Computed values

When Sc2HfO4 in Cmmm is calculated with GGA-PBEsol, the formation energy per atom is -3.2 eV/atom.
We ran HSE on LaY₂LuO₆ in P3m1, no. 156 and found that its frequency of the lowest Γ-point optical mode (negative values denote imaginary frequencies) is 66.60 cm^-1.
We ran DSH on tetragonal BaO₂ (+4.5% shear, axes [001] and [110]) (remark: doubtful: differences from other cells or methods may come from unequal k-meshes, smearings or other settings) and found that its calculated band gap is 5.5 eV.
When Fe₃Rh₄Ge in P4/mmm, no. 123 (at a pressure of 8 GPa) is calculated with PBEsol+SOC, the net magnetic moment μ is 1.5 Bohr magnetons per atom.
We ran GGA-PBEsol on MgNbPd₆ in P4/mmm, no. 123 and found that its cell volume per atom is 15 Å³/atom.
We ran SCAN on NaCdTeI in R3m, no. 160 (remark: doubtful: it includes the strain energy of another functional's geometry) and found that its formation energy per atom is -0.9 eV/atom.
When CsRbAuSb in P2₁/m, no. 11 is calculated with r²SCAN+rVV10, the formation energy per atom is -0.6 eV/atom.
When Ca₂ZnTe₃ in P-3m1, no. 164 is calculated with DFT-LDA, the cell volume per atom is 27 Å³/atom.